We ran r²SCAN on the (010) surface of La2AlSi in P21/m (12.2 Å film) and found that its mean density of states in a window of roughly ±0.2 eV centred on E$_{F}$ is 0.607 states/eV per atom. We ran PBEsol+DMFT on an indium-for-lead substitution (In$_\text{Pb}$) in Pb$_{2}$TiNbO$_{6}$ in No. 225 (substituted fraction x = 1/8) and found that its maximum long-time d-shell magnetic moment in the paramagnetic phase is 0.159 μ_B and its maximum equal-time d-shell moment is 1.415 μ_B. We ran PBEsol on a (10$\bar{1}$0) surface slab of Zr$_{3}$RhCo$_{2}$Ga$_{3}$ (~12 Å thick, indexed on the ordered crystal's axes, outermost Co replaced by Mn) and found that its mean nearest-neighbor separation is 2.547 Å, its z$_{max}$ − z$_{min}$ of the atomic positions is 10.51 Å and its distance from a substituted site to the nearest host atom in the film is 2.497 Å. We ran optB88-vdW on SrCa$_{2}$Zn$_{3}$ in No. 123 (remark: doubtful: it includes the strain energy of another functional's geometry) and found that its E$_{f}$ is -0.3 eV per atom. When Ga substituting for Cr in Cr3Ge in Pm-3n (1 in 24) is calculated with r²SCAN, the ΔE$_{sub}$ is 1.3 eV. When the (010) surface of Cs2WO2F4 in C2/m (12.3 Å film) is calculated with r²SCAN, the E$_{vac}$ − E$_{VBM}$ is 5.9 eV. When Ta$_{12}$Ag$_{2}$Ir$_{13}$ in No. 5 (pair in the far arrangement) is calculated with r²SCAN, the closest separation of the Ag atom pair is 4.860 Å. When InAuCuBi(11$\bar{2}$0) in No. 156 (6.5 Å slab) is calculated with r2SCAN+SOC, the calculated bandgap is 0.0 eV. We ran HSE06 on monoclinic Rb$_{2}$KYF$_{6}$ and found that its calculated maximum gap around the Fermi energy is 8.678 eV and its calculated gap between the highest occupied and lowest unoccupied levels is 8.678 eV. We ran PET-MAD-S 1.6 (machine-learned potential) on Sn$_{2}$PbCdS$_{4}$ in No. 123 and found that its cell volume per atom is 24 Å³ per atom. When a neutral vacancy on the niobium sublattice (V$_\text{Nb}$) in LiSc$_{2}$NbO$_{6}$ in No. 146 (vs. pure elements, 40 atoms/cell) is calculated with mBEEF (remark: doubtful: it includes the strain energy of another functional's geometry), the E$_{f}$ is 16.1 eV. We ran LDA on a neutral vacancy on the tin sublattice (V$_\text{Sn}$) in TlSnCl$_{3}$ in No. 148 (vs. pure elements, 30 atoms/cell) (remark: doubtful: it includes the strain energy of another functional's geometry) and found that its E$_{f}$ is 1.2 eV.